Simulation summary

Formula & System & Method & Quadrupole coupling eQVzz/h of ²⁷Al [MHz] & Net spin on the atom (in its Voronoi cell) [electrons] \\
\hline
2H-AlN & Hf incorporated on the Al sublattice paired with Zn incorporated on the Al sublattice (HfAl–ZnAl), charge +1, spin 1/2, about Cs symmetry, nucleus: Al with 4 N at 1.89 to 1.90 Å, 2.89 Å from the atom with the most spin & PBEsol on HSE06 geometries & 1.62 & -0.002 \\